According to DFT-r2SCAN, Ag2AuF [P4/mmm] has a plasma frequency of 5.55 eV, a rms Fermi velocity of 11.2 ×10⁵ m/s, a resistivity times mean free path of 18.4 ×10⁻¹⁶ Ω m², a lowest plasma frequency of 2.86 eV, a highest plasma frequency of 6.49 eV and a resistivity times mean free path along best axis of 13.7 ×10⁻¹⁶ Ω m².